DFT results

1. palladium selenite (space group P21/m), 2D form, 2-layer: SevenNet-0 (machine-learned potential) (remark: doubtful: it includes the strain energy of another functional's geometry) energy of cleavage 0.11 J m⁻²
2. gray arsenic, 2D form, 4-layer: MACE-MPA-0+D3(BJ) (machine-learned potential) energy of cleavage 0.75 J m⁻²